Calculated properties

Q: What does HSE06 + transition-state theory with a kT/h prefactor give for defect-free O site near the all-amorphous interface of HfO2 on In2O3 (5.5 Å into the amorphous HfO2 from interface 2, total charge +1, reaction: O-H → H on another O, sought towards the channel's middle) (remark: one path at one site in one model; the reactants have a lower arrangement; not checked against measurements)?
A: The log10(kf/s⁻¹) with zero-point energy correction at 125 °C is 10.7 and the log10(kf/s⁻¹) with zero-point energy correction at 400 °C is 11.8.

Q: What does B3LYP-D4/C-PCM with no outer waters give for [Ti(C6H5O2)(OH)(H2O)4]²⁺ in aqueous solution (octahedral, singlet, ligand bound by 1 phenolic O, protonated at phenolic O; ligand, in any protonation state: catecholate)?
A: The bond length from Ti to the ligand's phenolic O is 1.776 Å, the Ti–OH distance is 1.783 Å, the shortest Ti–Ow bond distance is 2.079 Å and the longest Ti–OH2 bond length is 2.133 Å.

Q: What does r2SCAN ΔSCF on r2SCAN+rVV10 geometries give for a surface O atom (bonded to 4 Al; 0.9 Å below the surface's top heavy atom; one of 10 alike) of bare (1-102) surface of α-Al2O3?
A: The O 1s photoelectron peak position on a vacuum-referenced binding-energy scale calibrated with one experimental line is 536.36 eV, the O 1s core-level shift with respect to the substrate line is 0.35 eV, the initial-state term of ΔEB(O 1s) relative to the substrate line is 0.27 eV and the ΔBE_final(O 1s) vs. substrate peak is 0.08 eV.

Q: What does r2SCAN with HSE06 band edges + a polaron self-interaction correction give for La on Zr's site in monoclinic ZrO2 (P21/c) (in the growth that favours it most, with chemical potentials relative to the elements of -8 eV for La and -9.04 eV for Zr) (remark: not checked against measurements)?
A: The defect formation energy at the valence band maximum (q = 0) is 2.86 eV.